orthorhombic GeS₄Se₄Si₃ [#44] by rVV10 -> shear modulus (Hill average) 9.18 GPa, Young's modulus (Hill average) 24.01 GPa, highest zone-centre vibration of the computed cell 550.7 cm⁻¹, energy of mixing from SiSSe and GeSSe in the Cmmm structure 2.100 meV/atom, Poisson's ratio (Hill average) 0.308
cubic B₃InN₄ [#215] by GGA-PBEsol -> shear modulus (Hill average) 151.0 GPa, Young's modulus (Hill average) 383.5 GPa, highest zone-centre vibration of the computed cell 991.7 cm⁻¹, energy of mixing from BN and InN in the F-43m structure 700.7 meV/atom, Poisson's ratio (Hill average) 0.270, Vickers hardness (empirical estimate) 22.80 GPa
cubic O₆OsRb₂Sr [#225] by GGA-PBEsol -> shear modulus (Hill average) 40.14 GPa, Young's modulus (Hill average) 103.0 GPa, elastic constant C11 171.3 GPa, elastic constant C12 33.25 GPa, elastic constant C44 27.48 GPa
tetragonal As₂Ca₂CsRb [#99] by PET-OMat-S (machine-learned potential) -> shear modulus (Hill average) 10.46 GPa, Young's modulus (Hill average) 26.70 GPa, elastic constant C11 41.53 GPa, elastic constant C12 7.46 GPa, elastic constant C13 12.81 GPa, elastic constant C33 30.54 GPa
tetragonal CsIn₂KPb₂ [#99] by MACE-MPA-0 (machine-learned potential) -> shear modulus (Hill average) 6.95 GPa, Young's modulus (Hill average) 17.89 GPa, elastic constant C11 22.58 GPa, elastic constant C12 10.79 GPa, elastic constant C13 10.05 GPa, elastic constant C33 19.75 GPa
orthorhombic FeNbTa [#74] by MACE-MPA-0 (machine-learned potential) -> shear modulus (Hill average) 53.96 GPa, Young's modulus (Hill average) 148.3 GPa, Poisson's ratio (Hill average) 0.374, longitudinal speed of sound in a polycrystal 4.843 km/s, transverse speed of sound in a polycrystal 2.173 km/s, elastic Debye temperature 289.8 K
MgHgZn2Se4 [R3m] by PET-OMat-S (machine-learned potential) -> shear modulus (Hill average) 19.59 GPa, Young's modulus (Hill average) 51.74 GPa, elastic constant C11 75.18 GPa, elastic constant C12 36.29 GPa, elastic constant C13 30.43 GPa, elastic constant C33 88.12 GPa
BaNiBr6 [R-3m] by PET-OMAD-S (machine-learned potential) -> shear modulus (Hill average) 11.09 GPa, Young's modulus (Hill average) 29.06 GPa, elastic constant C11 31.16 GPa, elastic constant C12 17.34 GPa, elastic constant C13 20.84 GPa, elastic constant C33 64.65 GPa
cubic CuInMg [#216] by PET-OMAD-S (machine-learned potential) -> shear modulus (Hill average) 20.24 GPa, Young's modulus (Hill average) 54.52 GPa, elastic constant C11 90.15 GPa, elastic constant C12 43.68 GPa, elastic constant C44 18.46 GPa, Poisson's ratio (Hill average) 0.346
trigonal ZrW₂O₈ (zirconium tungstate) [#164] by PET-OMat-S+D3(BJ) (machine-learned potential) (remark: doubtful: the cell is unstable against strain in DFT) -> shear modulus (Hill average) 7.42 GPa, Young's modulus (Hill average) 20.89 GPa, elastic constant C11 96.42 GPa, elastic constant C12 64.96 GPa, elastic constant C13 25.28 GPa, elastic constant C33 25.61 GPa
cubic ordered AlSb₀.₇₅As₀.₂₅ [#215] by PET-OMat-S+D3(BJ) (machine-learned potential) -> shear modulus (Hill average) 30.28 GPa, Young's modulus (Hill average) 77.43 GPa, highest zone-centre vibration of the computed cell 352.7 cm⁻¹, energy of mixing from AlAs and AlSb in the F-43m structure 20.12 meV/atom, Poisson's ratio (Hill average) 0.279, Vickers hardness (empirical estimate) 4.572 GPa
cubic Al₂CaMg [#225] by SevenNet-l3i5 (machine-learned potential) -> shear modulus (Hill average) 18.98 GPa, Young's modulus (Hill average) 49.97 GPa, elastic constant C11 55.43 GPa, elastic constant C12 40.35 GPa, elastic constant C44 34.57 GPa, Poisson's ratio (Hill average) 0.316
Ge3SnS2Se2 [Cmmm] by GGA-PBEsol -> shear modulus (Hill average) 42.05 GPa, Young's modulus (Hill average) 104.0 GPa, Poisson's ratio (Hill average) 0.236, longitudinal speed of sound in a polycrystal 4.756 km/s, transverse speed of sound in a polycrystal 2.794 km/s, elastic Debye temperature 331.5 K
Ti3NbMoAl3 [P4mm] by SevenNet-l3i5 (machine-learned potential) (remark: doubtful: it relaxed to a cell whose proportions differ from the given one's by over 8%) -> shear modulus (Hill average) 34.79 GPa, Young's modulus (Hill average) 96.06 GPa, elastic constant C11 149.6 GPa, elastic constant C12 124.8 GPa, elastic constant C13 121.9 GPa, elastic constant C33 172.7 GPa
Sc2InAlN4 [P2/m] by N12 -> shear modulus (Hill average) 129.9 GPa, Young's modulus (Hill average) 324.2 GPa, Poisson's ratio (Hill average) 0.248, longitudinal speed of sound in a polycrystal 8.328 km/s, transverse speed of sound in a polycrystal 4.820 km/s
MgHg3S4 [P-43m] by PET-OMAD-S (machine-learned potential) -> shear modulus (Hill average) 15.63 GPa, Young's modulus (Hill average) 43.01 GPa, elastic constant C11 68.80 GPa, elastic constant C12 52.29 GPa, elastic constant C44 23.92 GPa, Poisson's ratio (Hill average) 0.376
tetragonal Ag₂Ti [#129] by SevenNet-l3i5 (machine-learned potential) -> shear modulus (Hill average) 29.19 GPa, Young's modulus (Hill average) 79.93 GPa, elastic constant C11 142.6 GPa, elastic constant C12 67.37 GPa, elastic constant C13 92.13 GPa, elastic constant C33 131.0 GPa
tetragonal AgTiZr [#123] by SevenNet-l3i5 (machine-learned potential) -> shear modulus (Hill average) 29.29 GPa, Young's modulus (Hill average) 80.76 GPa, elastic constant C11 132.3 GPa, elastic constant C12 88.39 GPa, elastic constant C13 107.6 GPa, elastic constant C33 135.4 GPa
Na4InI5 [Immm] by PET-MAD-S 1.6 (machine-learned potential) -> shear modulus (Hill average) 8.65 GPa, Young's modulus (Hill average) 22.23 GPa, Poisson's ratio (Hill average) 0.285, longitudinal speed of sound in a polycrystal 2.681 km/s, transverse speed of sound in a polycrystal 1.469 km/s, elastic Debye temperature 149.3 K
cubic Pt₃Tl [#221] by PET-OMAD-S (machine-learned potential) -> shear modulus (Hill average) 51.54 GPa, Young's modulus (Hill average) 142.7 GPa, highest zone-centre vibration of the computed cell 171.8 cm⁻¹, Poisson's ratio (Hill average) 0.384, longitudinal speed of sound in a polycrystal 3.704 km/s, transverse speed of sound in a polycrystal 1.606 km/s
orthorhombic Ga₂GeMgN₄ [#25] by GGA-PBEsol -> shear modulus (Hill average) 89.34 GPa, Young's modulus (Hill average) 227.0 GPa, Poisson's ratio (Hill average) 0.270, longitudinal speed of sound in a polycrystal 7.377 km/s, transverse speed of sound in a polycrystal 4.138 km/s
monoclinic AsGe₂Hg₂P₃ [#5] by GGA-PBEsol -> shear modulus (Hill average) 35.33 GPa, Young's modulus (Hill average) 90.93 GPa, Poisson's ratio (Hill average) 0.287, longitudinal speed of sound in a polycrystal 4.266 km/s, transverse speed of sound in a polycrystal 2.332 km/s, elastic Debye temperature 272.9 K
tetragonal Al₂TaW₅ [#115] by EAM (force field) -> shear modulus (Hill average) 109.3 GPa, Young's modulus (Hill average) 287.9 GPa, elastic constant C11 456.7 GPa, elastic constant C12 158.6 GPa, elastic constant C13 162.7 GPa, elastic constant C33 480.2 GPa
orthorhombic Al₂InPd₉ [#71] by PET-MAD-S 1.6 (machine-learned potential) -> shear modulus (Hill average) 51.09 GPa, Young's modulus (Hill average) 137.5 GPa, highest zone-centre vibration of the computed cell 234.3 cm⁻¹, Poisson's ratio (Hill average) 0.345, longitudinal speed of sound in a polycrystal 4.567 km/s, transverse speed of sound in a polycrystal 2.220 km/s
monoclinic RaSe₂ [#15] by GGA-PBEsol -> shear modulus (Hill average) 10.01 GPa, Young's modulus (Hill average) 27.27 GPa, highest zone-centre vibration of the computed cell 220.5 cm⁻¹, Poisson's ratio (Hill average) 0.362, longitudinal speed of sound in a polycrystal 2.732 km/s, transverse speed of sound in a polycrystal 1.272 km/s
Ca2Al2Se5 [Ima2] by GGA-PBEsol -> shear modulus (Hill average) 20.15 GPa, Young's modulus (Hill average) 53.52 GPa, Poisson's ratio (Hill average) 0.328, longitudinal speed of sound in a polycrystal 4.401 km/s, transverse speed of sound in a polycrystal 2.226 km/s
trigonal Au₂BaTe₂ [#164] by rev-vdW-DF2 -> shear modulus (Hill average) 14.51 GPa, Young's modulus (Hill average) 38.90 GPa, elastic constant C11 103.3 GPa, elastic constant C12 53.37 GPa, elastic constant C13 21.78 GPa, elastic constant C33 35.71 GPa
monoclinic Cu₂In₂S₂Se₃Zn [#8] by GGA-PBEsol -> shear modulus (Hill average) 25.26 GPa, Young's modulus (Hill average) 67.40 GPa, Poisson's ratio (Hill average) 0.334, longitudinal speed of sound in a polycrystal 4.344 km/s, transverse speed of sound in a polycrystal 2.167 km/s, elastic Debye temperature 257.1 K
CdHg3Zn2Se6 [Cm] by GGA-PBEsol -> shear modulus (Hill average) 17.27 GPa, Young's modulus (Hill average) 46.86 GPa, highest zone-centre vibration of the computed cell 214.4 cm⁻¹, energy of mixing from Hg2ZnSe3 and Cd2ZnSe3 in the P3m1 structure 1.412 meV/atom, Poisson's ratio (Hill average) 0.356, longitudinal speed of sound in a polycrystal 3.352 km/s
triclinic AgGeInS₃Te [#1] by GGA-PBEsol -> shear modulus (Hill average) 14.23 GPa, Young's modulus (Hill average) 37.19 GPa, highest zone-centre vibration of the computed cell 364.3 cm⁻¹, energy of mixing from AgInGeS4 and AgInGeTe4 in the I-4 structure 10.60 meV/atom, Poisson's ratio (Hill average) 0.306, longitudinal speed of sound in a polycrystal 3.286 km/s
YAlAs2 [P3m1] by MACE-MPA-0 (machine-learned potential) (remark: doubtful: the cell is unstable against strain in DFT) -> shear modulus (Hill average) 10.70 GPa, Young's modulus (Hill average) 30.09 GPa, elastic constant C11 71.64 GPa, elastic constant C12 31.90 GPa, elastic constant C13 45.12 GPa, elastic constant C33 108.8 GPa
monoclinic HgPb₅Te₆ [#12] by PET-MAD-S 1.6 (machine-learned potential) -> shear modulus (Hill average) 15.66 GPa, Young's modulus (Hill average) 41.36 GPa, Poisson's ratio (Hill average) 0.320, longitudinal speed of sound in a polycrystal 2.699 km/s, transverse speed of sound in a polycrystal 1.388 km/s, elastic Debye temperature 142.7 K